MACE-MPA-0 (machine-learned potential) predicts that tetragonal cesium sodium lanthanum chloride (P4/mmm) has a shear modulus (VRH average) of 8.77 GPa, an E_Hill of 22.31 GPa, a C11 of 23.88 GPa, a C12 of 12.47 GPa, a C13 of 7.05 GPa and a C33 of 49.97 GPa. PET-MAD-S 1.6 (machine-learned potential) predicts that Sc5InN6 (C2/m) has a shear modulus (VRH average) of 142.7 GPa and an E_Hill of 341.8 GPa. SevenNet-l3i5 (machine-learned potential) predicts that rhombohedral ScLaLuAlO6 (R3) has a shear modulus (VRH average) of 77.48 GPa, an E_Hill of 198.0 GPa, a C11 of 297.6 GPa, a C12 of 133.3 GPa, a C13 of 80.87 GPa and a C33 of 198.1 GPa. MACE-MPA-0 (machine-learned potential) gives triclinic LiAgCO3 (P1) (P1 order with 67% unlike pairs) (remark: doubtful: it relaxed to a cell whose proportions differ from the given one's by over 8%) a shear modulus (VRH average) of 11.65 GPa, an E_Hill of 31.08 GPa, a highest Γ-point phonon frequency of the simulation cell of 1512 1/cm, a Poisson's ratio (Hill) of 0.333, a longitudinal sound speed in the polycrystalline material of 3.593 km/s and a S-wave velocity of the polycrystalline material of 1.796 km/s. PET-OMat-S (machine-learned potential) predicts that Ce2GaSb4As (I4mm) has a shear modulus (VRH average) of 21.25 GPa, an E_Hill of 57.11 GPa, a C11 of 84.25 GPa, a C12 of 63.42 GPa, a C13 of 42.99 GPa and a C33 of 83.83 GPa. LAK gives zincblende Si0.5Ge0.5 a shear modulus (VRH average) of 65.44 GPa, an E_Hill of 154.7 GPa and an energy per atom referenced to the R-3m structure of 10.59 meV/atom. MACE-MPA-0 (machine-learned potential) predicts that tetragonal ordered Mg0.2Hg0.8S (I-4m2) (on the lattice of CdHg4S5) has a shear modulus (VRH average) of 16.46 GPa, an E_Hill of 43.87 GPa, a C11 of 71.84 GPa, a C12 of 21.79 GPa, a C13 of 37.58 GPa and a C33 of 54.64 GPa. MACE-MPA-0 (machine-learned potential) predicts that orthorhombic TiRuIr2O8 (Pmmm) has a shear modulus (VRH average) of 65.09 GPa and an E_Hill of 177.9 GPa.